{"formula": "tungsten molybdenum sulfide W₂MoS₆", "case": "two-dimensional (2D) nanosheet, +0.8% in-plane uniaxial strain perpendicular to the shortest lattice vector", "xc": "GFN1-xTB (tight binding)", "energy relative to the unstrained structure [meV/atom]": 0.592, "uniaxial stress (tension positive) [N/m]": 0.774}
{"formula": "magnesium zinc oxide MgZnO₂", "sg": "Ima2, No. 46", "case": "+2.25% strain along the [010] axis, no transverse cell relaxation", "xc": "rigid-ion Morse (force field)", "energy relative to the unstrained structure [meV/atom]": 3.697, "σ (uniaxial, tension positive) [GPa]": 4.370}
{"formula": "iron nickel carbide Fe₃Ni₃C₂", "sg": "C2, No. 5", "case": "-4.5% strain along the [001] axis, no transverse cell relaxation", "xc": "PET-OMat-S (machine-learned potential)", "energy relative to the unstrained structure [meV/atom]": 21.33, "σ (uniaxial, tension positive) [GPa]": -16.13}
{"formula": "Al4Te2SeS", "sg": "P3m1", "case": "+3% biaxial strain in the (0001) plane, other dimensions held", "xc": "r2SCAN+D4", "energy relative to the unstrained structure [meV/atom]": 16.08, "average in-plane stress (tensile positive) [GPa]": 2.974}
{"formula": "neodymium monosulfide", "sg": "Fm3̄m, No. 225", "case": "+2.4% strain along the [001] axis, no transverse cell relaxation", "xc": "CHGNet 0.3.0 (machine-learned potential)", "energy relative to the unstrained structure [meV/atom]": 5.689, "σ (uniaxial, tension positive) [GPa]": 3.026}
{"formula": "cuprous tetrachloroaluminate", "sg": "P2/m, No. 10", "case": "ε_[100] = +2.4%, uniaxial", "xc": "PET-OMat-S+D3(BJ) (machine-learned potential)", "energy relative to the unstrained structure [meV/atom]": 0.846, "σ (uniaxial, tension positive) [GPa]": 0.493}
{"formula": "orthorhombic perovskite barium metatitanate", "case": "ε_[010] = +2%, uniaxial", "xc": "AM05", "energy relative to the unstrained structure [meV/atom]": 2.973, "σ (uniaxial, tension positive) [GPa]": 3.535}
{"formula": "Sb₄SeTe₅", "case": "two-dimensional (2D) nanosheet, biaxial strain ε∥ = +0.5%", "xc": "DFT (PBE)", "energy relative to the unstrained structure [meV/atom]": 0.332, "average in-plane stress (tensile positive) [N/m]": 0.368}
{"formula": "magnesium zinc oxide MgZn₂O₃", "sg": "Cm, No. 8", "case": "+0.8% (001) biaxial strain", "xc": "rigid-ion Morse (force field)", "energy relative to the unstrained structure [meV/atom]": 0.722, "average in-plane stress (tensile positive) [GPa]": 1.200}
{"formula": "CSi9", "sg": "I-4", "case": "+1.5% shear strain between [100] and [001]", "xc": "PET-MAD-S 1.6 (machine-learned potential)", "energy relative to the unstrained structure [meV/atom]": 1.106, "stress in shear [GPa]": 1.316}
{"formula": "YCuSe2", "sg": "P21/c", "case": "-1.5% biaxial strain in the (100) plane", "xc": "PET-OMat-S+D3(BJ) (machine-learned potential)", "energy relative to the unstrained structure [meV/atom]": 4.002, "average in-plane stress (tensile positive) [GPa]": -2.151}
{"formula": "TiSn2Si3O12", "sg": "P2", "case": "+1% biaxial strain in the (100) plane", "xc": "PET-MAD-S 1.6 (machine-learned potential)", "energy relative to the unstrained structure [meV/atom]": 0.465, "average in-plane stress (tensile positive) [GPa]": 0.500}
{"formula": "HfTi2IrSi4", "sg": "Pm", "case": "+3% biaxial strain in the (001) plane", "xc": "MACE-MPA-0 (machine-learned potential)", "energy relative to the unstrained structure [meV/atom]": 13.98, "average in-plane stress (tensile positive) [GPa]": 4.752}
{"formula": "AgLi₅O₂S", "sg": "P4/mmm, No. 123", "case": "ε_[100] = +1.5%, uniaxial", "xc": "MACE-MPA-0 (machine-learned potential)", "energy relative to the unstrained structure [meV/atom]": 0.758, "σ (uniaxial, tension positive) [GPa]": 1.153}
{"formula": "tantalum titanium carbide TaTi₄C₅", "sg": "R3̄m, No. 166", "case": "-1.5% (0001) biaxial strain", "xc": "GFN1-xTB (tight binding)", "energy relative to the unstrained structure [meV/atom]": 7.127, "average in-plane stress (tensile positive) [GPa]": -8.458}
{"formula": "Zn₃HgS₂Te₂", "sg": "P3m1, No. 156", "case": "-2% (0001) biaxial strain", "xc": "Stillinger-Weber (force field)", "energy relative to the unstrained structure [meV/atom]": 11.21, "average in-plane stress (tensile positive) [GPa]": -3.754}